| crystal | space group | case | functional | result |
|---|---|---|---|---|
| tetragonal YSF | - | - | GW (G₀W₀@HSE06) | absorption edge at α = 10 μm⁻¹ 4.783 eV; optical reflectivity at a wavelength of 589 nm 16.66 %; refractive index n (λ = 589 nm) 2.379; extinction coefficient at 589 nm 0.000; refractive index n (λ = 193 nm) 3.076; extinction coefficient at 193 nm 1.073 |
| GeSiO3 | Pm-3m | on the lattice of GeTiO3 | PBEsol | absorption edge at α = 10 μm⁻¹ 3.102 eV; optical reflectivity at a wavelength of 589 nm 24.85 %; extinction coefficient at 589 nm 0.001; refractive index n (λ = 193 nm) 1.280; extinction coefficient at 193 nm 2.334 |